First-principles data

compound, case, method, remark, ΔE_ads relative to the clean surface (positive = weaker adsorption) [eV]
Si₂H₆ adsorbed on Ni/Si-terminated NiSi(111) precovered with 1.9 (EtCp) per nm², simulation cell of 1.54 nm² in the surface plane, rev-vdW-DF2, this method missed its lab check on clean surfaces; an adsorbed state may be short-lived; the clean surface's cell may differ in width; it binds differently on the clean surface, -0.01